Computed values

Compound, Space group, Case, Functional, Remark, Result
tetragonal La2Ni2O5 (lanthanum nickel oxide), "P4_2/m, tetragonal", -, r2SCAN, doubtful, hole eff. mass (directional harmonic avg.) 7.934 m0
monoclinic BeAg2SiTe2Se2, "C2, monoclinic", -, HLE17, -, hole eff. mass (directional harmonic avg.) 1.053 m0; median photon energy hν for optical transitions 5.156 eV
monoclinic SnPtO4 (tin platinum oxide), "C2/m, monoclinic", "2D sheet, 2 layers", HSE06+D3, doubtful, hole eff. mass (directional harmonic avg.) 2.571 m0
monoclinic HfZrTi2S8 (hafnium zirconium titanium sulfide), "C2/m, monoclinic", -, r2SCAN, -, hole eff. mass (directional harmonic avg.) 0.304 m0
trigonal Al2Si2P3Br3, "P31m, trigonal", -, mTASK, -, hole eff. mass (directional harmonic avg.) 1.548 m0
tetragonal In4GaP5 (indium gallium phosphide), "I-4m2, tetragonal", -, r2SCAN, -, hole eff. mass (directional harmonic avg.) 0.184 m0
SiBiTe3, R-3, "sheet, 3 layers", r2SCAN+D3(BJ), -, hole eff. mass (directional harmonic avg.) 0.789 m0
orthorhombic ZnV2O6 (zinc vanadium oxide), "Amm2, orthorhombic", -, PBEsol, doubtful, hole eff. mass (directional harmonic avg.) 1.651 m0
monoclinic RbInSe2 (rubidium indium selenide), "C2/m, monoclinic", -, r2SCAN, doubtful, hole eff. mass (directional harmonic avg.) 0.582 m0
Li2MgSnSe3S, Pc, -, r2SCAN, -, hole eff. mass (directional harmonic avg.) 0.673 m0; energy relative to the composition-weighted average of Li2MgSnS4 and Li2MgSnSe4 in their Pc forms -0.903 meV per atom
Sc2GaF9, P-3m1, -, HSE06, doubtful, hole eff. mass (directional harmonic avg.) 3.059 m0
rhombohedral CsBiSTe, "R3m, rhombohedral", -, PBEsol, doubtful, hole eff. mass (directional harmonic avg.) 0.621 m0
BaMo2F8, Immm, -, r2SCAN, not the ground state; doubtful, hole eff. mass (directional harmonic avg.) 2.768 m0
tetragonal Rb2TeCl6, "I4/m, tetragonal", -, r2SCAN, doubtful, hole eff. mass (directional harmonic avg.) 2.021 m0
BeHg2ZnSeTe3, Pm, -, SCAN+rVV10, -, hole eff. mass (directional harmonic avg.) 0.146 m0
tetragonal CsRbOsO4 (cesium rubidium osmium oxide), "I-4, tetragonal", -, PBEsol, doubtful, hole eff. mass (directional harmonic avg.) 6.469 m0
rhombohedral YInSe3 (yttrium indium selenide), "R3c, rhombohedral", -, TASK, -, hole eff. mass (directional harmonic avg.) 0.599 m0
monoclinic InAl4AsSbP3, "Cm, monoclinic", -, r2SCAN, -, hole eff. mass (directional harmonic avg.) 0.343 m0; energy relative to the composition-weighted average of InAl4AsSb4 and InAl4AsP4 in their Imm2 forms 32.89 meV per atom
tetragonal SnPbTi2O6 (tin lead titanium oxide), "I4mm, tetragonal", -, PBEsol, -, hole eff. mass (directional harmonic avg.) 0.551 m0; shear modulus (VRH average) 40.16 GPa; E_VRH 101.8 GPa; maximum zone-centre vibrational frequency of the computational cell 823.0 cm-1; median photon energy hν for optical transitions 5.714 eV; energy relative to the composition-weighted average of PbTiO3 and SnTiO3 in their P4mm forms -1.182 meV per atom
monoclinic GaAlBAs3, "Cm, monoclinic", -, PBEsol, -, hole eff. mass (directional harmonic avg.) 0.172 m0; shear modulus (VRH average) 54.77 GPa; E_VRH 135.5 GPa; VRH Poisson's ratio 0.237; calculated Vickers hardness (empirical relation) 8.270 GPa
Ga2Al3As3Sb2, Imm2, -, r2SCAN, -, hole eff. mass (directional harmonic avg.) 0.188 m0
O3-NiO2, -, "2D sheet, 2 layers", LAK, -, hole eff. mass (directional harmonic avg.) 3.775 m0
trigonal CaSn2Te3 (calcium tin telluride), "P-3m1, trigonal", -, LDA, -, hole eff. mass (directional harmonic avg.) 0.142 m0
Li2BaGeO4, I-42m, -, r2SCAN, doubtful, hole eff. mass (directional harmonic avg.) 1.240 m0